Computed values

Compound; Symmetry; Case; Theory; Share of the heat-carrying phonons' scattering that is by four-phonon collisions at 300 K by the Boltzmann equation in r2SCAN [%]; Free path beyond which half of the heat is carried at 300 K by the Boltzmann equation in r2SCAN [nm]
tetragonal Si₄₁C₃₉; P4̄, no. 81; temperature: 300; DFT-r2SCAN; 1.2; 928.2
monoclinic Sm₃O₃(PO₄); C2/m, no. 12; temperature: 300; DFT-r2SCAN; 11.0; 40.1